Simulation summary

gas-phase protolysis Ir(acac)(cod) + CH3CH(CH3)OH → Ir(CH3CH(CH3)O)(cod) + Hacac, Hacac: acetylacetone (enol), acac: acetylacetonate, cod: 1,5-cyclooctadiene
functional: collision-limit rate theory on PBE0-D3(BJ)//ωB97X-D3(BJ)
remark: the same calculation in ωB97M-V missed its lab check on rates; no saddle was found, and the real rate may be far lower
log10 of an upper bound on the rate constant in cm³ molecule⁻¹ s⁻¹ (100 °C, high-pressure limit): -27.3
log10 of an upper bound on the rate constant in cm³ molecule⁻¹ s⁻¹ (200 °C, high-pressure limit): -23.4
log10 of an upper bound on the rate constant in cm³ molecule⁻¹ s⁻¹ (300 °C, high-pressure limit): -20.9
log10 of an upper bound on the rate constant in cm³ molecule⁻¹ s⁻¹ (400 °C, high-pressure limit): -19.2

gas-phase ligand-exchange reaction TaH2I3 + BH3 → TaH3I2 + BH2I
functional: collision-limit rate theory on PW6B95-D3(BJ)//ωB97X-D3(BJ)
remark: not checked against measurements; no saddle was found, and the real rate may be far lower; the pair may be trapped as a complex
log10 of an upper bound on the rate constant in cm³ molecule⁻¹ s⁻¹ (100 °C, high-pressure limit): -19.8
log10 of an upper bound on the rate constant in cm³ molecule⁻¹ s⁻¹ (200 °C, high-pressure limit): -17.1
log10 of an upper bound on the rate constant in cm³ molecule⁻¹ s⁻¹ (300 °C, high-pressure limit): -15.4
log10 of an upper bound on the rate constant in cm³ molecule⁻¹ s⁻¹ (400 °C, high-pressure limit): -14.1

gas-phase protolysis ScCp2Cl + CH3CH2OH → Sc(CH3CH2O)Cp2 + HCl
functional: collision-limit rate theory on r2SCAN-D4//ωB97X-D3(BJ)
remark: the same calculation in ωB97M-V missed its lab check on rates; no saddle was found, and the real rate may be far lower
log10 of an upper bound on the rate constant in cm³ molecule⁻¹ s⁻¹ (100 °C, high-pressure limit): -17.8
log10 of an upper bound on the rate constant in cm³ molecule⁻¹ s⁻¹ (200 °C, high-pressure limit): -16.4
log10 of an upper bound on the rate constant in cm³ molecule⁻¹ s⁻¹ (300 °C, high-pressure limit): -15.5
log10 of an upper bound on the rate constant in cm³ molecule⁻¹ s⁻¹ (400 °C, high-pressure limit): -14.8

gas-phase protolytic ligand exchange between HfF4 and (CH3)3CNH2 forming Hf((CH3)3CNH)F3 and HF
functional: collision-limit rate theory on r2SCAN-D4//ωB97X-D3(BJ)
remark: the same calculation in ωB97M-V missed its lab check on rates; no saddle was found, and the real rate may be far lower
log10 of an upper bound on the rate constant in cm³ molecule⁻¹ s⁻¹ (100 °C, high-pressure limit): -24.5
log10 of an upper bound on the rate constant in cm³ molecule⁻¹ s⁻¹ (200 °C, high-pressure limit): -21.5
log10 of an upper bound on the rate constant in cm³ molecule⁻¹ s⁻¹ (300 °C, high-pressure limit): -19.5
log10 of an upper bound on the rate constant in cm³ molecule⁻¹ s⁻¹ (400 °C, high-pressure limit): -18.2

the gas-phase protolysis Al(CH3O)2Cl + CH3OH → Al(CH3O)3 + HCl
functional: collision-limit rate theory on CCSD(T)//ωB97X-D3(BJ)
remark: the same calculation in ωB97M-V missed its lab check on rates; no saddle was found, and the real rate may be far lower
log10 of an upper bound on the rate constant in cm³ molecule⁻¹ s⁻¹ (100 °C, high-pressure limit): -13.7
log10 of an upper bound on the rate constant in cm³ molecule⁻¹ s⁻¹ (200 °C, high-pressure limit): -13.0
log10 of an upper bound on the rate constant in cm³ molecule⁻¹ s⁻¹ (300 °C, high-pressure limit): -12.6
log10 of an upper bound on the rate constant in cm³ molecule⁻¹ s⁻¹ (400 °C, high-pressure limit): -12.3

gas-phase ligand-exchange reaction Ta(C2H5)F4 + Zn(C2H5)2 → Ta(C2H5)2F3 + Zn(C2H5)F
functional: collision-limit rate theory on PBE0-D3(BJ)//ωB97X-D3(BJ)
remark: not checked against measurements; no saddle was found, and the real rate may be far lower; one step's saddle wasn't found in DFT
log10 of an upper bound on the rate constant in cm³ molecule⁻¹ s⁻¹ (100 °C, high-pressure limit): -18.0
log10 of an upper bound on the rate constant in cm³ molecule⁻¹ s⁻¹ (200 °C, high-pressure limit): -16.2
log10 of an upper bound on the rate constant in cm³ molecule⁻¹ s⁻¹ (300 °C, high-pressure limit): -15.0
log10 of an upper bound on the rate constant in cm³ molecule⁻¹ s⁻¹ (400 °C, high-pressure limit): -14.2

the gas-phase protolysis HfH2Cl2 + H2 → HfH3Cl + HCl
functional: collision-limit rate theory on ωB97M-V//ωB97X-D3(BJ)
remark: this method missed its lab check on rates; no saddle was found, and the real rate may be far lower
log10 of an upper bound on the rate constant in cm³ molecule⁻¹ s⁻¹ (100 °C, high-pressure limit): -37.0
log10 of an upper bound on the rate constant in cm³ molecule⁻¹ s⁻¹ (200 °C, high-pressure limit): -30.9
log10 of an upper bound on the rate constant in cm³ molecule⁻¹ s⁻¹ (300 °C, high-pressure limit): -26.9
log10 of an upper bound on the rate constant in cm³ molecule⁻¹ s⁻¹ (400 °C, high-pressure limit): -24.1

gas-phase reaction MoH2Cl2 + H2 → MoH3Cl + HCl
functional: collision-limit rate theory on r2SCAN-D4//ωB97X-D3(BJ)
remark: the same calculation in ωB97M-V missed its lab check on rates; no saddle was found, and the real rate may be far lower
log10 of an upper bound on the rate constant in cm³ molecule⁻¹ s⁻¹ (100 °C, high-pressure limit): -29.2
log10 of an upper bound on the rate constant in cm³ molecule⁻¹ s⁻¹ (200 °C, high-pressure limit): -24.8
log10 of an upper bound on the rate constant in cm³ molecule⁻¹ s⁻¹ (300 °C, high-pressure limit): -21.9
log10 of an upper bound on the rate constant in cm³ molecule⁻¹ s⁻¹ (400 °C, high-pressure limit): -19.9

the gas-phase ligand exchange CoCl2 + Al(C2H5)3 → Co(C2H5)Cl + Al(C2H5)2Cl
functional: collision-limit rate theory on ωB97M-V//ωB97X-D3(BJ)
remark: not checked against measurements; no saddle was found, and the real rate may be far lower; one step's saddle wasn't found in DFT; the pair may be trapped as a complex
log10 of an upper bound on the rate constant in cm³ molecule⁻¹ s⁻¹ (100 °C, high-pressure limit): -9.6
log10 of an upper bound on the rate constant in cm³ molecule⁻¹ s⁻¹ (200 °C, high-pressure limit): -9.5
log10 of an upper bound on the rate constant in cm³ molecule⁻¹ s⁻¹ (300 °C, high-pressure limit): -9.5
log10 of an upper bound on the rate constant in cm³ molecule⁻¹ s⁻¹ (400 °C, high-pressure limit): -9.4

gas-phase ligand-exchange reaction HfF4 + GeH4 → HfHF3 + GeH3F
functional: collision-limit rate theory on r2SCAN-D4//ωB97X-D3(BJ)
remark: not checked against measurements; no saddle was found, and the real rate may be far lower
log10 of an upper bound on the rate constant in cm³ molecule⁻¹ s⁻¹ (100 °C, high-pressure limit): -31.7
log10 of an upper bound on the rate constant in cm³ molecule⁻¹ s⁻¹ (200 °C, high-pressure limit): -26.7
log10 of an upper bound on the rate constant in cm³ molecule⁻¹ s⁻¹ (300 °C, high-pressure limit): -23.4
log10 of an upper bound on the rate constant in cm³ molecule⁻¹ s⁻¹ (400 °C, high-pressure limit): -21.1